First-principles data

DFT (PBEsol) run on rock-salt TiN (Fm-3m) (remark: without LO-TO splitting) finished: highest phonon wavenumber at q = 0 (without LO–TO splitting) = 536 cm-1
DFT (PBEsol) run on fcc Co, -1.5% uniaxial strain along [110] finished: D_calc = 9.498 g/cm³, ⟨dNN⟩ = 2.411 Å, minimum first-shell coordination distance d_min of Co = 2.411 Å, longest Co–neighbour distance in the first coordination sphere = 2.450 Å, ⟨ε⊥⟩ = 0.399 %; vs experimental value: unstrained Co (fcc, Fm-3m): density = 8.8 g/cm³ (298 K)
r2SCAN meta-GGA run on YSc2InN4 (I-4m2, No. 119), +0.75% biaxial strain in the (001) plane finished: cell parameter a = 4.690 Å, unit-cell edge length c = 9.230 Å, D_calc = 5.719 g/cm³, ⟨dNN⟩ = 2.250 Å, minimum first-shell coordination distance d_min of Y = 2.347 Å, longest Y–neighbour distance in the first coordination sphere = 2.390 Å
SevenNet-l3i5+D3(BJ) (machine-learned potential) run on HfSn2SiO8 (Cmm2, No. 35) finished: lowest zone-center optical phonon frequency (negative if imaginary) = 101.1 cm-1
DFT (PBEsol) run on GeSb2Te4, two-dimensional (2D) nanosheet finished: cell parameter a = 4.192 Å, ⟨dNN⟩ = 2.951 Å, vertical distance between the top and bottom atoms = 10.94 Å, minimum first-shell coordination distance d_min of Ge = 2.799 Å, longest Ge–neighbour distance in the first coordination sphere = 2.799 Å
LAK run on Ag2CuSn (Pmm2, No. 25) (remark: doubtful: it includes the strain energy of another functional's geometry) finished: enthalpy of formation = 0.2 eV/atom
DFT (PBEsol) run on Co3FeSi4 (R3, No. 146) finished: D_calc = 6.745 g/cm³, ⟨dNN⟩ = 2.286 Å, cell parameter a = 6.222 Å, unit-cell edge length c = 7.600 Å, ⟨dNN⟩ (Co site, 13-fold coordination) = 2.515 Å
DFT (PBEsol) run on WSSe, two-dimensional (2D) nanosheet (remark: doubtful) finished: E_vac − E_CBM = 4.1 eV